First-principles data

* boron monosulfide (C2/m): optB86b-vdW heat of formation -0.47 eV per atom
* MnAlGe (I4mm), no spin: DFT (r2SCAN) heat of formation -0.05 eV per atom
* BaSrSn intermetallic (F4̄3m): DFT (r2SCAN) heat of formation -0.72 eV per atom
* HgWS₂ (mercury tungsten sulfide) (P3̄m1): r2SCAN+rVV10 heat of formation -0.67 eV per atom
* Hf₄BeB₇ (hafnium beryllium boride) (P6̄m2): DFT (r2SCAN) heat of formation -0.98 eV per atom
* LiTi₃Pd₂O (lithium titanium palladium oxide) (Fd3̄m): DFT (r2SCAN) heat of formation -1.09 eV per atom
* Y₃AlTe₄Se₂ (Cmc2₁): r2SCAN+rVV10 heat of formation -1.53 eV per atom
* CoNiSi (cobalt nickel silicide) (C2/m), nonmagnetic calculation: DFT (r2SCAN) heat of formation -0.34 eV per atom
* CsSiCl₃ (R3m): r2SCAN+rVV10 heat of formation -1.52 eV per atom
* K₃NbO₄ (potassium niobium oxide) (P1̄): r2SCAN+rVV10 heat of formation -2.37 eV per atom
* Cu₂In₉N₈ (copper indium nitride) (I4̄m2): DFT (r2SCAN) heat of formation -0.02 eV per atom
* Zn2W3O8 (P63mc): hybrid DFT (HSE06) heat of formation -1.83 eV per atom
* MgZnAsI (R-3m): DFT (r2SCAN) heat of formation -0.72 eV per atom
* Ba3SrBi3 (R3c): r2SCAN+rVV10 heat of formation -1.14 eV per atom
* TlAg₂InO₄ (thallium silver indium oxide) (P3̄m1): hybrid DFT (HSE06) heat of formation -0.73 eV per atom
* Fe₃Al₇N₁₀ (iron aluminum nitride) (R3m): DFT (r2SCAN) heat of formation -1.17 eV per atom
* TiNbN₄ (titanium niobium nitride) (Cmcm): DFT (r2SCAN) heat of formation -0.95 eV per atom
* zinc blende silver(I) iodide: DFT (r2SCAN) heat of formation -0.31 eV per atom; vs expt.: formation enthalpy = -14.91 kcal/mol (zinc blende (γ))
* Sc5ZrN4 (C2/m): DFT (r2SCAN) heat of formation -1.71 eV per atom
* SrLaNiH₅ (strontium lanthanum nickel hydride) (P2₁/c): DFT (r2SCAN) heat of formation -0.55 eV per atom
* InSiSe₃ (P3̄1m): r2SCAN+rVV10 heat of formation -0.62 eV per atom
* MgCd₂Te₃ (magnesium cadmium telluride) (Cc): r2SCAN+rVV10 heat of formation -0.69 eV per atom
* Ac₃Ag₃As₄ (actinium silver arsenide) (I4̄3d): DFT (r2SCAN) heat of formation -0.90 eV per atom
* Ca2Hf2N3 (R-3m): optB86b-vdW heat of formation -1.54 eV per atom
* Li₂AcAlS₄ (lithium actinium aluminum sulfide) (Ama2): DFT (r2SCAN) heat of formation -1.79 eV per atom
* FeTi₃Nb₂O₁₂ (iron titanium niobium oxide) (Cmmm): r2SCAN+U heat of formation -2.98 eV per atom
* BaMgSi (barium magnesium silicide) (P4/nmm): DFT (r2SCAN) heat of formation -0.48 eV per atom
* ZnRuO4 (P2/c): DFT (r2SCAN) heat of formation -1.12 eV per atom
* Tl3InSb2Te2Se4 (P-3m1): r2SCANh heat of formation -0.42 eV per atom
* Bi₄CuNb₆Te₁₀ (bismuth copper niobium telluride) (I4̄3m): r2SCAN+rVV10 heat of formation -0.32 eV per atom
* Sc2N4Te (Fd-3m): DFT (r2SCAN) heat of formation -0.73 eV per atom
* PbBi₃ intermetallic (R3̄m): r2SCAN+rVV10 heat of formation 0.06 eV per atom